According to DFT-r2SCAN, MnFe2SiN4 (Pmn21) has a largest atomic moment of 3.77 μB, a magnetisation of 0.00 T and a lead of parallel spins over the best other order of -526.4 meV per magnetic atom. At the DFT-r2SCAN level, the gadolinium lutetium oxide GdLuO<sub>3</sub> (R3c) shows a largest atomic moment of 6.85 μB, a magnetisation of 0.00 T and a lead of parallel spins over the best other order of -1 meV per magnetic atom.